Computed values

Calculations on a slab model of the orthorhombic Pca21 HfO2 (110) surface (free-standing, 16 cation layers) (bulk polarization along c, pristine surfaces) with one-shot HSE06 on r2SCAN+rVV10 orbitals and geometries (remark: not checked against measurements; the k-mesh can miss a band edge) yield an ionisation energy (mean of both faces) of 6.60 eV, an electron affinity (mean of both faces) of 1.38 eV and a calculated band gap (counting any surface states) of 5.22 eV.